{"formula": "In2GaP3", "sg": "Cm", "case": "Cm order", "xc": "LDA", "CBM effective mass [mₑ]": 0.07}
{"formula": "orthorhombic NbScO4", "sg": "Cmc21", "xc": "PBE", "remark": "doubtful", "CBM effective mass [mₑ]": 1.55}
{"formula": "rhombohedral ZrSrO3", "sg": "R3m", "xc": "LAK", "CBM effective mass [mₑ]": 0.70}
{"formula": "Ba2ZrSnO6", "sg": "P4/mmm", "xc": "WC", "CBM effective mass [mₑ]": 0.40}
{"formula": "Mg2ScNbO6", "sg": "P4/mmm", "xc": "PW91", "CBM effective mass [mₑ]": 0.29}
{"formula": "orthorhombic Cs3Cl2Br", "sg": "Immm", "xc": "vdW-DF-cx", "CBM effective mass [mₑ]": 0.39}
{"formula": "rhombohedral GaAl2InO6", "sg": "R3", "xc": "r2SCAN", "CBM effective mass [mₑ]": 0.33}
{"formula": "trigonal Zn2CdMgS4", "sg": "P3m1", "xc": "r2SCAN", "CBM effective mass [mₑ]": 0.20}
{"formula": "BN", "case": "sheet", "xc": "PBE", "remark": "doubtful", "CBM effective mass [mₑ]": 0.95}
{"formula": "NbVO5", "sg": "Cm", "case": "at 12 GPa", "xc": "PBE", "CBM effective mass [mₑ]": 1.18}
{"formula": "rhombohedral AlScN2", "sg": "R-3m", "case": "(10-10) biaxial strain, ε_∥ = +1%, ε_⊥ = 0", "xc": "rev-vdW-DF2", "remark": "doubtful", "CBM effective mass [mₑ]": 0.37}
{"formula": "trigonal Sn2HfSiO8", "sg": "P3m1", "xc": "PBEsol", "CBM effective mass [mₑ]": 0.69}
{"formula": "ScGa2AlN4", "sg": "Pm", "xc": "LDA", "CBM effective mass [mₑ]": 0.24}
{"formula": "TiZrO4", "sg": "R-3m", "case": "at 10 GPa", "xc": "LAK", "remark": "doubtful", "CBM effective mass [mₑ]": 2.09}
{"formula": "orthorhombic Si2GeO6", "sg": "C222", "case": "+1% (001) biaxial strain", "xc": "PBE", "CBM effective mass [mₑ]": 0.54}
{"formula": "monoclinic SnMgO2", "sg": "P21/m", "case": "under uniaxial strain of +1% in the [010] direction, other dimensions fixed", "xc": "LAK", "CBM effective mass [mₑ]": 0.69}
{"formula": "tetragonal Bi2O2S", "sg": "I4/mmm", "case": "same cell size and shape as Bi2O2Se", "xc": "PBEsol", "CBM effective mass [mₑ]": 0.18}
{"formula": "CsAgO", "sg": "Cmcm", "xc": "PBE+U+D3", "CBM effective mass [mₑ]": 0.89}
{"formula": "2H-WS2", "sg": "P63/mmc", "xc": "GFN1-xTB (tight binding)", "remark": "doubtful", "CBM effective mass [mₑ]": 0.87}
{"formula": "Ba8Sb4OH2", "sg": "I4/mmm", "case": "-1.2% biaxial strain in the (001) plane", "xc": "PBEsol", "CBM effective mass [mₑ]": 0.15}
{"formula": "tetragonal CdSnO2", "sg": "P4mm", "case": "same cell size and shape as SnMgO2", "xc": "PBE+D3(BJ)", "CBM effective mass [mₑ]": 0.33}
{"formula": "Al4P3As", "sg": "R3m", "case": "+3% shear strain between [0001] and [11-20]", "xc": "PBE+D3(BJ)", "CBM effective mass [mₑ]": 0.33}
{"formula": "2H-WSe2", "sg": "P63/mmc", "xc": "rev-vdW-DF2", "CBM effective mass [mₑ]": 0.48}
{"formula": "rhombohedral NbTaLi2O6", "sg": "R3", "case": "+1.2% [0001] uniaxial strain", "xc": "PBEsol", "remark": "doubtful", "CBM effective mass [mₑ]": 1.23}